Relaxed structures from a DFT study of these cases:
- MoF6 adsorbed on a full inhibitor layer of butylphosphonic acid (bound by BuPO3H2 → PC4H10O3* + ½ H2; 5.4 per nm²) on bare W(110)
- the reaction [C4H10O3P]H* + MoF6 → [C4H10O3P]MoF5* + HF at a full inhibitor layer of butylphosphonic acid (bound by BuPO3H2 → PC4H10O3* + ½ H2; 5.4 per nm²) on bare W(110)
- the reaction MoF6 → MoF5* + F* at a full inhibitor layer of butylphosphonic acid (bound by BuPO3H2 → PC4H10O3* + ½ H2; 5.4 per nm²) on bare W(110)
- MoF6 adsorbed on a full inhibitor layer of butylphosphonic acid (bound by BuPO3H2 → PC4H10O3* + ½ H2; 5.4 per nm²), less one molecule per cell, on bare W(110)
- the reaction [C4H9O3P]H* + MoF6 → [C4H9O3P]MoF5* + HF at a full inhibitor layer of butylphosphonic acid (bound by BuPO3H2 → PC4H10O3* + ½ H2; 5.4 per nm²), less one molecule per cell, on bare W(110)

They can include metastable forms and reference structures, such as a clean host or a free molecule. Learned potentials proposed many of the starting structures, and made any amorphous part.

A slab (C28F5H69MoO21P7W84), relaxed in r2SCAN+rVV10 with the first 42 atoms held:
215
Lattice="12.9382 0 0 -5.9863 11.47 0 0 0 30" pbc="T T F"
W 3.862 0.273 6
W 11.586 0.819 6
W 6.373 1.365 6
W 1.159 1.912 6
W 8.883 2.458 6
W 3.669 3.004 6
W -1.545 3.55 6
W 6.179 4.096 6
W 0.965 4.643 6
W 8.69 5.189 6
W 3.476 5.735 6
W -1.738 6.281 6
W 5.986 6.827 6
W 0.772 7.374 6
W 8.497 7.92 6
W 3.283 8.466 6
W -1.931 9.012 6
W 5.793 9.558 6
W 0.579 10.104 6
W -4.635 10.651 6
W 3.09 11.197 6
W 0 0 8.235
W 7.724 0.546 8.235
W 2.51 1.092 8.235
W 10.235 1.639 8.235
W 5.021 2.185 8.235
W -0.193 2.731 8.235
W 7.531 3.277 8.235
W 2.317 3.823 8.235
W 10.042 4.37 8.235
W 4.828 4.916 8.235
W -0.386 5.462 8.235
W 7.338 6.008 8.235
W 2.124 6.554 8.235
W -3.09 7.101 8.235
W 4.635 7.647 8.235
W -0.579 8.193 8.235
W 7.145 8.739 8.235
W 1.931 9.285 8.235
W -3.283 9.832 8.235
W 4.441 10.378 8.235
W -0.772 10.924 8.235
W 8.494 7.908 10.445
W -1.927 9.02 10.45
W 3.866 0.282 10.466
W 11.587 0.824 10.48
W 6.377 1.37 10.473
W 1.148 1.908 10.467
W 8.9 2.469 10.461
W 3.662 3.012 10.473
W -1.555 3.528 10.459
W 6.182 4.1 10.477
W 0.964 4.639 10.477
W 8.688 5.181 10.479
W 3.479 5.741 10.473
W -1.726 6.279 10.454
W 5.979 6.82 10.476
W 0.787 7.395 10.464
W 3.286 8.465 10.47
W 5.785 9.556 10.48
W 0.575 10.097 10.45
W -4.641 10.655 10.457
W 3.087 11.201 10.47
W 7.718 0.545 12.573
W 2.321 3.825 12.645
W -0.405 5.451 12.554
W -3.048 7.131 12.63
W -3.303 9.82 12.583
W 0.038 0.023 12.687
W 2.54 1.068 12.659
W 10.213 1.646 12.704
W 5.048 2.175 12.689
W -0.222 2.713 12.704
W 7.533 3.288 12.704
W 10.033 4.372 12.66
W 4.831 4.909 12.712
W 7.379 6.01 12.686
W 2.071 6.577 12.66
W 4.61 7.612 12.716
W -0.574 8.197 12.674
W 7.13 8.723 12.651
W 1.951 9.334 12.691
W 4.462 10.351 12.661
W -0.777 10.926 12.678
O 5.211 2.101 14.742
O 7.019 8.818 14.721
O 2.752 0.874 14.82
F 9.939 1.506 14.805
O -0.187 2.656 14.817
O 7.363 3.364 14.773
O 4.989 4.993 14.769
O 7.643 6.052 14.79
O 1.652 6.751 14.836
O -3.031 7.205 14.778
O 4.568 7.473 14.812
O -0.437 8.168 14.784
O 1.881 9.265 14.772
O 4.828 10.167 14.824
O -1.009 10.926 14.785
O -5.921 11.358 14.813
O 9.85 4.705 14.922
O -3.297 9.86 14.873
O 2.233 3.517 15.011
H 2.68 2.63 15.066
H -2.981 8.943 15.093
H 0.843 5.672 15.331
P 9.063 6.061 15.326
P 1.007 8.132 15.289
P 6.371 10.074 15.294
P -2.413 11.149 15.308
H 9.559 3.954 15.534
P 6.476 2.397 15.553
H 4.134 10.323 15.569
P 0.751 3.46 15.66
P 4.705 6.208 15.652
O 0.309 4.932 15.816
O 7.382 1.154 15.878
H 2.625 6.188 15.861
O 3.385 5.95 16.468
Mo 9.212 1.266 16.691
H 6.569 7.169 16.669
F 3.455 10.747 16.695
F 9.058 3.243 16.782
H 5.185 3.861 16.81
H 6.468 5.473 17.033
C 5.882 6.39 16.993
C 5.704 2.947 17.094
H -1.864 5.152 17.096
C 9.114 6.085 17.115
C 1.068 8.093 17.078
C 6.359 9.824 17.077
C -2.391 11.191 17.104
H 1.245 1.75 17.166
F 10.983 1.655 17.221
H 4.898 2.209 17.176
H 7.034 8.98 17.231
C 0.952 2.796 17.294
H 2.074 7.747 17.326
H 5.354 9.456 17.308
H 4.6 0.046 17.39
H 2.904 0.509 17.416
H 8.695 7.041 17.445
H 0.372 7.313 17.412
H 1.526 10.157 17.411
H 12.482 0.453 17.528
H 8.44 5.3 17.459
H -2.058 9.089 17.519
H -3.744 9.561 17.529
H -0.181 9.803 17.463
H -0.049 2.775 17.736
H 2.929 3.594 17.664
C -2.432 5.853 17.71
H -1.867 6.792 17.697
C 0.796 9.43 17.764
C -2.742 9.889 17.823
C 6.718 10.979 18.01
C 1.949 3.58 18.149
H 1.638 4.629 18.201
H -5.146 10.966 18.215
H 7.49 3.115 18.347
H 4.626 7.583 18.296
C 5.266 6.697 18.357
F 8.699 0.997 18.494
C 6.407 3.054 18.45
H 4.602 5.878 18.651
H 6.361 0.955 18.875
H 6.091 3.985 18.935
H 9.936 4.319 19.083
C -2.522 5.302 19.13
H 4.872 10.896 19.085
H -0.501 4.542 19.182
H 6.944 7.769 19.165
C 0.878 9.328 19.287
C -2.679 10.085 19.334
C 5.941 10.9 19.32
C 6.049 1.884 19.362
C 6.32 6.909 19.436
H 3.031 9.486 19.361
H 4.956 1.838 19.467
H 2.446 1.986 19.508
H 6.995 6.046 19.469
H 2.444 7.825 19.521
C 2.081 3.02 19.559
H -1.685 10.458 19.602
H -3.385 10.875 19.617
H 9.765 5.94 19.737
H 0.096 8.653 19.658
H 0.666 10.315 19.708
H 11.956 1.537 19.779
C -1.154 5.18 19.782
C 2.24 8.864 19.79
H 6.158 9.948 19.822
H -0.663 6.154 19.869
H -2.263 8.032 19.871
H -3.98 8.434 19.866
H 1.093 2.968 20.026
H 4.009 3.924 19.972
C -2.985 8.815 20.11
C 12.231 0.591 20.253
C 3.013 3.862 20.418
H 0.356 0.634 20.504
H 2.632 4.882 20.516
H 7.785 1.995 20.636
C 6.698 1.991 20.732
H -1.218 4.747 20.782
C 5.7 7.135 20.807
H 5.025 7.994 20.794
H 2.305 8.938 20.877
H 5.116 6.264 21.116
H 11.67 0.51 21.186
H 6.394 2.913 21.236
H -2.949 8.984 21.187
H 6.419 1.154 21.375
H 3.124 3.446 21.421
H 6.46 7.315 21.57

A slab (C28F5H69MoO21P7W84, net moment 2.4 μB), relaxed in r2SCAN+rVV10 with the first 42 atoms held:
215
Lattice="12.9382 0 0 -5.9863 11.47 0 0 0 30" pbc="T T F"
W 3.862 0.273 6
W 11.586 0.819 6
W 6.373 1.365 6
W 1.159 1.912 6
W 8.883 2.458 6
W 3.669 3.004 6
W -1.545 3.55 6
W 6.179 4.096 6
W 0.965 4.643 6
W 8.69 5.189 6
W 3.476 5.735 6
W -1.738 6.281 6
W 5.986 6.827 6
W 0.772 7.374 6
W 8.497 7.92 6
W 3.283 8.466 6
W -1.931 9.012 6
W 5.793 9.558 6
W 0.579 10.104 6
W -4.635 10.651 6
W 3.09 11.197 6
W 0 0 8.235
W 7.724 0.546 8.235
W 2.51 1.092 8.235
W 10.235 1.639 8.235
W 5.021 2.185 8.235
W -0.193 2.731 8.235
W 7.531 3.277 8.235
W 2.317 3.823 8.235
W 10.042 4.37 8.235
W 4.828 4.916 8.235
W -0.386 5.462 8.235
W 7.338 6.008 8.235
W 2.124 6.554 8.235
W -3.09 7.101 8.235
W 4.635 7.647 8.235
W -0.579 8.193 8.235
W 7.145 8.739 8.235
W 1.931 9.285 8.235
W -3.283 9.832 8.235
W 4.441 10.378 8.235
W -0.772 10.924 8.235
W 8.495 7.906 10.443
W -1.926 9.019 10.448
W 3.867 0.282 10.465
W 11.587 0.823 10.479
W 6.378 1.372 10.475
W 1.149 1.908 10.465
W 8.899 2.469 10.461
W 3.661 3.013 10.47
W -1.557 3.526 10.458
W 6.18 4.099 10.476
W 0.963 4.64 10.476
W 8.687 5.179 10.48
W 3.478 5.742 10.472
W -1.726 6.277 10.454
W 5.978 6.82 10.475
W 0.787 7.396 10.464
W 3.286 8.467 10.47
W 5.785 9.556 10.48
W 0.576 10.098 10.451
W -4.64 10.654 10.455
W 3.087 11.203 10.474
W 7.719 0.548 12.585
W 2.32 3.826 12.643
W -0.406 5.449 12.553
W -3.048 7.13 12.629
W 7.131 8.721 12.65
W -3.303 9.817 12.58
W 0.041 0.021 12.687
W 2.54 1.067 12.658
W 10.218 1.645 12.711
W 5.043 2.176 12.693
W -0.219 2.711 12.699
W 7.532 3.287 12.716
W 10.029 4.369 12.665
W 4.829 4.911 12.712
W 7.378 6.007 12.688
W 2.071 6.579 12.66
W 4.609 7.613 12.718
W -0.575 8.196 12.673
W 1.952 9.333 12.691
W 4.465 10.351 12.672
W -0.779 10.926 12.675
O 5.19 2.11 14.719
O 7.02 8.817 14.706
O 2.748 0.869 14.809
F 10.021 1.55 14.776
O -0.177 2.649 14.801
O 7.357 3.329 14.756
O 4.986 4.997 14.76
O 7.643 6.047 14.781
O 1.651 6.752 14.832
O -3.037 7.203 14.765
O 4.57 7.473 14.805
O -0.438 8.167 14.777
O 1.877 9.263 14.76
O 4.832 10.171 14.821
O -1.016 10.923 14.77
O -5.913 11.35 14.796
O 9.842 4.699 14.915
O -3.299 9.857 14.863
O 2.232 3.532 14.994
H 2.702 2.661 15.071
H -2.99 8.939 15.091
H 0.84 5.671 15.327
P 9.066 6.052 15.32
P 1.005 8.134 15.289
P 6.366 10.073 15.285
P -2.416 11.146 15.304
P 6.479 2.337 15.542
H 9.571 3.952 15.581
P 4.706 6.208 15.65
H 4.124 10.358 15.617
P 0.75 3.459 15.651
O 7.331 1.083 15.821
O 0.295 4.928 15.793
H 2.626 6.191 15.857
O 3.386 5.953 16.463
Mo 9.251 1.285 16.693
H 6.574 7.163 16.663
F 3.492 10.712 16.655
F 9.108 3.293 16.755
H 5.219 3.854 16.766
H 6.467 5.466 17.024
C 5.885 6.386 16.988
H 1.266 1.752 17.147
C 5.709 2.932 17.069
H -1.866 5.152 17.09
C 9.116 6.094 17.107
C 1.07 8.106 17.076
C 6.377 9.813 17.066
C -2.388 11.188 17.096
H 4.882 2.218 17.159
H 7.059 8.972 17.204
F 11.039 1.664 17.302
C 0.958 2.793 17.28
H 2.073 7.747 17.322
H 5.377 9.438 17.303
H 4.6 0.058 17.377
H 2.896 0.495 17.411
H 8.706 7.057 17.426
H 0.365 7.337 17.417
H 1.557 10.169 17.391
H 12.52 0.441 17.527
H 8.437 5.318 17.459
H -2.026 9.089 17.505
H -3.718 9.543 17.53
H -0.153 9.837 17.46
H -0.047 2.751 17.714
H 2.925 3.615 17.663
C -2.431 5.855 17.704
H -1.863 6.792 17.696
C 0.822 9.452 17.754
C -2.717 9.88 17.816
C 6.737 10.961 18.008
C 1.942 3.586 18.142
H 1.617 4.63 18.201
H -5.131 10.928 18.236
H 7.49 3.091 18.332
H 4.635 7.581 18.296
C 6.405 3.042 18.428
C 5.273 6.692 18.353
F 8.646 0.985 18.48
H 4.608 5.875 18.648
H 6.337 0.949 18.863
H 6.094 3.979 18.904
H 4.869 10.935 19.042
H 9.927 4.318 19.068
C -2.526 5.299 19.121
H -0.516 4.514 19.172
H 6.952 7.764 19.162
C 6.03 1.882 19.345
C 0.917 9.355 19.276
H 3.071 9.495 19.33
C -2.644 10.077 19.326
C 5.932 10.894 19.301
H 4.937 1.85 19.446
C 6.332 6.9 19.429
H 2.45 1.987 19.491
C 2.075 3.017 19.549
H 7.008 6.038 19.454
H 2.471 7.839 19.504
H -1.648 10.449 19.587
H -3.349 10.867 19.613
H 9.765 5.938 19.732
H 0.132 8.69 19.659
H 0.72 10.348 19.693
H 12.006 1.522 19.78
C -1.158 5.162 19.772
C 2.279 8.882 19.768
H 6.103 9.93 19.797
H -0.656 6.131 19.856
H -2.227 8.023 19.861
H -3.944 8.427 19.865
H 1.086 2.951 20.011
H 3.995 3.931 19.978
C -2.947 8.808 20.103
C 12.241 0.565 20.252
C 2.997 3.861 20.417
H 0.362 0.57 20.526
H 2.608 4.878 20.518
H 7.763 1.974 20.621
C 6.676 1.988 20.716
H -1.226 4.732 20.773
C 5.716 7.114 20.805
H 5.035 7.969 20.799
H 2.355 8.96 20.855
H 5.14 6.237 21.111
H 11.658 0.494 21.172
H 6.385 2.918 21.214
H -2.904 8.977 21.18
H 6.383 1.159 21.364
H 3.104 3.441 21.419
H 6.479 7.296 21.564
